Simulation summary

At the LDA level, HfAgCuP2 [Cm] (remark: doubtful: it includes the strain energy of another functional's geometry) shows a ΔH_mix relative to Cu2HfP2 (P-3m1) and Ag2HfP2 (P-3m1) of 43.50 meV/atom.